## Li$_4$NCl [#166]
PBEsol results
electron effective mass: 0.42 m_e

## Mg$_4$SrS$_2$O$_3$ [#8]
mTASK results
electron effective mass: 0.43 m_e

## HgSrKP [#216]
HLE16 results
electron effective mass: 0.29 m_e

## Cd$_3$BeSeTe$_3$ [#160]
PBEsol results
electron effective mass: 0.09 m_e

## Bi$_2$BaO$_4$ [#166]
r2SCAN+D4 results
electron effective mass: 1.97 m_e

## InSc$_2$F$_7$ [#65]
SG4 results
electron effective mass: 2.45 m_e

## Mg5Se3Te2 [R3m]
r²SCAN results
electron effective mass: 0.22 m_e

## CdPb$_3$STe$_3$ [#160]
LDA results
remark: doubtful: the gap is so narrow that the bands may be inverted
electron effective mass: 0.13 m_e

## Li2GeSe3 [Imm2]
r2SCAN-L results
electron effective mass: 0.38 m_e

## bismuth niobate (BiNbO$_4$) [#36]
r²SCAN results
remark: doubtful
electron effective mass: 1.02 m_e

## Zn$_3$BeS$_4$ [#115]
TASK results
electron effective mass: 0.38 m_e

## Ag$_2$TeI$_6$ [#148]
r2SCAN+D3(BJ) results
electron effective mass: 1.53 m_e

## Ga4Se2TeS3 [P1]
BEEF-vdW results
electron effective mass: 0.20 m_e

## Ag$_3$C$_3$N$_3$Te$_2$S [#8]
MVS results
electron effective mass: 0.49 m_e

## Hg$_4$Mg$_2$Se$_5$S [#8]
PBEsol results
remark: doubtful: the gap is so narrow that the bands may be inverted
electron effective mass: 0.04 m_e

## SnSc$_2$SeS$_3$ [#8]
HSE06 results
electron effective mass: 0.41 m_e

## HgBe$_2$MgTe$_4$ [#111]
HSE06 results
remark: doubtful
electron effective mass: 0.16 m_e

## Ta$_2$YLaO$_8$ [#3]
r²SCAN results
electron effective mass: 1.68 m_e

## TaTl$_2$NaO$_4$ [#8]
PBEsol results
remark: doubtful
electron effective mass: 0.61 m_e

## SnZrHf$_2$Se$_8$ [#156]
r2SCAN+D3(BJ)-ATM results
electron effective mass: 0.50 m_e

## SrCs$_2$H$_4$ [#139]
r²SCAN results
electron effective mass: 0.72 m_e

## CdKSbBr$_3$Cl$_3$ [#1]
SCAN+rVV10 results
electron effective mass: 0.99 m_e

## Fr2K4I4BrCl [Cm]
AM05 results
electron effective mass: 0.36 m_e

## Zn$_2$CdMgSe$_4$ [#121]
MGGAC results
electron effective mass: 0.19 m_e